r2SCAN+rVV10 run on KPt4Ge2 (space group P42/mnm), (100) surface finished: surface formation energy = 1.13 J/m²
r2SCAN+rVV10 run on triclinic LiTi5Te10 (0 1 -1) surface (space group #2) finished: surface formation energy = 0.24 J/m²
r²SCAN run on tetragonal CuBe2GaTe4 (1 0 2) surface (space group #121) finished: surface formation energy = 0.41 J/m²
r²SCAN run on hexagonal MnNb4S8 (0001) surface (space group #194) finished: surface formation energy = 0.48 J/m²
r²SCAN run on orthorhombic Mg2Rh3Sn (1 3 1) surface (space group #65) finished: surface formation energy = 1.66 J/m²
RPBE run on tetragonal Mn3Co4Ge (1 0 0) surface (space group #139) finished: surface formation energy = 1.98 J/m²
r²SCAN run on orthorhombic Fe3Ir5 (1 1 1) surface (space group #65) finished: surface formation energy = 2.69 J/m²
r²SCAN run on monoclinic NaCuO2 (1 0 -1) surface (space group #12) finished: surface formation energy = 0.34 J/m²
r²SCAN run on orthorhombic TiGeO4 (1 0 0) surface (space group #65) finished: surface formation energy = 0.81 J/m²
r²SCAN run on monoclinic ZnV2O6 (2 0 -1) surface (space group #12) finished: surface formation energy = 0.75 J/m²
r2SCAN+rVV10 run on orthorhombic Bi3SnS6 (1 3 1) surface (space group #36) finished: surface formation energy = 0.39 J/m²
r²SCAN run on cubic Laves phase SrIr2 (1 1 1) surface finished: surface formation energy = 1.27 J/m²
r2SCAN+rVV10 run on monoclinic Cu2MgSiTe3S (0 0 1) surface (space group #8), different surface termination (remark: may be polar) finished: surface formation energy = 0.78 J/m²
r²SCAN run on Pr3CdN (space group Pm-3m), (310) surface finished: surface formation energy = 1.05 J/m²
PBEsol run on η-carbide-type Zr3Zn3O (1 1 1) surface finished: surface formation energy = 1.72 J/m²
r²SCAN run on Ta8Ag (space group I4/mmm), (110) surface finished: surface formation energy = 2.31 J/m²